DFT results

We ran r2SCAN+rVV10 on a single Ni_ad on bare, dimerized Si(100) (buckled, p(2×2)) (remark: the adatom is metastable, as it's lower once it enters or rearranges the surface; it lies within the top layers, so is no ordinary adatom) and found that its nearest-neighbor Si distance at the lowest-energy site is 2.21 Å, its elevation above the unadsorbed surface's outermost atom at the energetically lowest site is -0.68 Å, its net Bader charge at the lowest-energy adsorption site is -0.67 e and its magnitude of the adatom's Hirshfeld magnetic moment (spin only) at the lowest-energy site is 0.00 μ_B.